Simulation summary

- reaction Ta(N(CH3)2)2(NH2)* + H* → Ta(N(CH3)2)(NH2)* + HN(CH3)2* on N-terminated ε-TaN(10-11): RPBE//rev-vdW-DF2 (remark: the saddle is only one stage's, and another may be higher; DFT didn't follow the whole path) reaction barrier referenced to the separately adsorbed reactants 2.11 eV
- SiOCH model surface of methylated a-SiO₂ (2.8 Si-CH₃/nm², 1.4 OH/nm²), reaction O-H* + RuCp2 → O-Ru(C5H5)* + CpH (RuCp2 = bis(cyclopentadienyl)ruthenium) at a full inhibitor layer of acetic acid (bound by AcOH + OH* → C2H3O2* + H2O; 0.7 per nm²), 10 Pa gas pressure, 1.45 nm² cell: transition-state theory on rev-vdW-DF2//r2SCAN+rVV10 (remark: not checked against measurements; one patch of a glass that a learned potential made; the slab may have a lower form; with estimated vibrations) log10 of the site-normalised net rate (s⁻¹) at 150 °C, parallel reactions not considered -25.6, log10 of the site-normalised net rate (s⁻¹) at 250 °C, parallel reactions not considered -19.9, log10 of the site-normalised net rate (s⁻¹) at 350 °C, parallel reactions not considered -16.1
- monoclinic Ga₂O₃, Sn substituting for Ga, defect with net charge +1 on a six-coordinate (octahedral) Ga site: HSE06 hybrid DFT on-site spring constant k_min of tin in the most compliant direction 23.2 eV/Å², middle eigenvalue of the on-site force-constant matrix of Sn 30.3 eV/Å², on-site force constant of Sn along the stiffest direction 33.8 eV/Å²
- MoSi₂ (space group No. 139), free-standing [001] NW (diameter 0.44 nm), wire stoichiometry Mo₃Si₆, 9 atoms in the 1D unit cell: r2SCAN meta-GGA (remark: not checked against measurements; partly reconstructed from the ideal cut; magnetic here, unlike the bulk, perhaps spuriously) energy ΔE above the bulk crystalline phase (T = 0 K) 1.701 eV per atom, excess energy normalized by the nominal surface area at 0 K 2.26 J/m2
- amorphous InGaZnO₄ with a low mass density of 5.53 g cm⁻³, In atom (bonded to 6 O at 2.09 to 2.59 Å), quenched sample no. 4, free of defects: HSE06 on r2SCAN geometries (remark: such values missed their lab check, which had only other elements; a learned potential made the glass) ¹¹⁵In quadrupole coupling C_Q (eQV_zz/h) -199 MHz
- β-Si3N4 (space group P63/m), interstitial N, in its lowest form at each charge: HSE06 hybrid DFT (remark: not checked against measurements) ΔEf (q = +1, EF = E_VBM) at a hydrostatic volume change ΔV/V0 = -1.5% 288 meV, ΔEf (q = +1, EF = E_VBM) at a hydrostatic volume change ΔV/V0 = +1.5% -283 meV, E_form(ε_biax = -2%) − E_form(ε_biax = 0), (001) plane, q = +1, EF = EV 838 meV, E_form(ε_biax = +2%) − E_form(ε_biax = 0), (001) plane, q = +1, EF = EV -853 meV, ΔE_form (-1% strain, uniaxial stress ∥ [100], q = +1, EF at VBM, most stable orientation) 44 meV, ΔE_form (+1% strain, uniaxial stress ∥ [100], q = +1, EF at VBM, most stable orientation) -168 meV
- amorphous In-Ga-Zn oxide (In:Ga:Zn = 2:2:1), O atom (bonded to 2 In and 1 Zn at 1.93 to 2.18 Å), defect-free, quenched sample 7: LAK on r2SCAN geometries (remark: such values missed their lab check; a learned potential made the glass) NQCC C_Q for ¹⁷O 3.89 MHz
- gaseous AuMe⁻, doublet, anion of: methylgold: ωB97X-D3(BJ) Au–C separation 2.113 Å
- Mo adatom (single) on Mo(110), top layer Mo_3Sn in composition: r2SCAN+rVV10 (remark: the added element's arrangement is assumed) adatom–surface-atom exchange energy -1.433 eV
- ferroelectric TaLiO₃ (space group No. 161), Ru substituting for Li: HSE06 hybrid DFT (remark: a further charge may be stable; the carriers may be the host's own; a charge may not be stable) most positive stable charge 5 e
- substrate-free 1L 2H-MoSe₂ with one Hf adatom: rev-vdW-DF2 (remark: the same atoms are lower as another defect; not checked against measurements) binding energy of the free neutral atom to the sheet (positive if bound) 2.30 eV
- amorphous In-Ga-Zn oxide (In:Ga:Zn = 10:1:1), O atom (neighbours In at 2.09 Å (which has 3 O), In at 2.20 Å (5 O), In at 2.27 Å (6 O), In at 2.31 Å (6 O); 3.32 Å from the defect) at an O vacancy (charge +1; the missing O was bonded to 3 In; nearest metals In at 1.7 Å, In at 2.1 Å, In at 2.7 Å, In at 3.0 Å and In at 3.5 Å): LAK on r2SCAN geometries (remark: a learned potential made the glass; the structure isn't a minimum in HSE06; this form is never the stable one in HSE06) s-like net spin within the atom's PAW radius 0.004 electrons, spin-up minus spin-down p occupancy of the atom's PAW sphere 0.061 electrons
- GaN, As interstitial migration, path: the lowest for long-range travel within one plane, charge +3: DD-r2SCAN (remark: not checked against measurements) migration energy ΔEm 1.14 eV
- 4H-SiC(0001), with one OH on each top Si atom, etch step (*C)3Si(OH) + HF(g) + HF(g) → (*C)3SiF + HF(g) + H2O(g) (HF replacing OH, with a second HF as the proton's relay), 0.98 nm² surface cell: transition-state theory on RPBE//r2SCAN+rVV10 (remark: r2SCAN+rVV10 missed its lab check on barriers; on the hexagonally stacked one of this polytype's two terraces) log10 of the surface reaction rate constant in s⁻¹ at 25 °C, from the adsorbed state -27.1, log10 of the surface reaction rate constant in s⁻¹ at 250 °C, from the adsorbed state -10.6, log10 of the surface reaction rate constant in s⁻¹ at 600 °C, from the adsorbed state -2.0
- Pca21-phase ZrO₂ doped with 3.12% Al and 3.12% Y (cation-site basis) and containing 1.56% compensating O vacancies (O-site basis), stress-free, Zr₃₀AlYO₆₃ SQS supercell, one configuration: HSE06 hybrid DFT (remark: not checked against measurements) B_VRH 193 GPa, modulus of rigidity (Hill average) 95 GPa
- MeCHO adsorbed on Si(100)-(2×1), with one H on each dimer atom, coverage 0.85 per nm², intact: rev-vdW-DF2//r2SCAN+rVV10 (remark: not checked against measurements; at best metastable, as a reacted form is lower in r2SCAN+rVV10) binding energy to the surface (negative if bound) -0.28 eV
- interstitial H in a heterostructure of monoclinic ZrO₂(010) between TiN(001) electrodes, 9.2×10¹³ defects/cm² in monoclinic ZrO₂, 9.2 Å from the electrode's outermost atomic layer at interface 2: r2SCAN meta-GGA (remark: one site in one model; the defect moves or rebonds away from this site; the charge is unsure) defect charge q for the Fermi level at that of the electrode -1 e
- the transition state in the aqueous cleavage of the Ge-H bond of GeH(GeH3)F-H (a cluster model of germanium) by HF2⁻, 3 further explicit waters, etchant at 1 mol/L, direct path with no adduct; at this point: Ge-F forms, Ge-O forms, Ge-H breaks and 2 H transfers: B3LYP-D4/C-PCM Ge(central)–H(leaving) bond length 1.950 Å, modulus of the imaginary frequency ωi 647 1/cm, internuclear distance of the nascent Ge–F bond 1.935 Å, angle of the bond being formed to the leaving-group bond 173 deg
- W(110) with 3.5 F per nm² on its terrace, etch step *WO + *F → WOF(g) (the W is an adatom, and takes F from the terrace), 1.13 nm² cell: r2SCAN+rVV10 (remark: not checked against measurements; a higher saddle may lie on the way; the open-shell product is less sure; the saddle may be that of another motion) overall activation barrier including product desorption (maximum energy increase from any state to a subsequent one) 6.46 eV
- rutile TiO2, (100) film at +1% biaxial strain, space group Pnnm, the ideal rutile cell's axes, single domain at 0 K and fixed strain: DFT-LDA (remark: the same calculation in r2SCAN+rVV10 missed its lab check; functionals disagree on whether it's polar; undoped rutile TiO2 comes out much too soft) Tr(ε_static)/3 413, static relative permittivity along the film normal 220, static k-value in the a direction 220, static dielectric tensor component εbb 325, static dielectric constant along c 690
- an O vacancy near the interface of amorphous SiO2 on amorphous InGaZnO4 (model 2), 6.4 Å into the amorphous InGaZnO4 from interface 2, at a site bonded to 2 Ga + 1 In + 1 Zn: HSE06 hybrid DFT (remark: one site in one model; one charge is only metastable; the glass itself may hold the carrier; includes a wider rearrangement of the stack; not converged with the cell's size; a lower structure may be missing; this method missed its lab check) (+2/0) charge transition level above the a-InGaZnO₄ VBM 3.30 eV, E_CBM(a-InGaZnO₄) − ε(+2/0) -0.68 eV, (+2/0) charge transition level above the a-SiO₂ VBM 4.06 eV, E_CBM(a-SiO₂) − ε(+2/0) 3.41 eV
- zeta-Nb₂O₅, Ga substituting for Nb: DD-RSH-CAM E(−/0) - E_VBM 1.53 eV, E_CBM - E(−/0) 3.44 eV, E(2−/−) - E_VBM 2.20 eV, E_CBM - E(2−/−) 2.76 eV
- wurtzite Al0.75Sc0.25N with B on 8.33% of the cation sites, (0001) film at -2% biaxial strain, one quasi-random Al32Sc12B4N48 cell, single domain: r2SCAN meta-GGA (remark: not checked against measurements) elastic constant C11 323 GPa, elastic constant C12 154 GPa, elastic constant C13 126 GPa, elastic constant C33 296 GPa, elastic constant C44 88 GPa
- wurtzite Al0.67Sc0.33N with B on 16.7% of the cation sites, (0001) film at -3% biaxial strain, one quasi-random Al24Sc16B8N48 cell, single domain: r2SCAN+rVV10 (remark: not checked against measurements) elastic constant C11 312 GPa, elastic constant C12 177 GPa, elastic constant C13 131 GPa, elastic constant C33 264 GPa, elastic constant C44 76 GPa